| Compound | Symmetry | Method | Elastic modulus c46 [GPa] |
|---|---|---|---|
| La6Sb5P | C2/m | r²SCAN+rVV10 | 18.8 |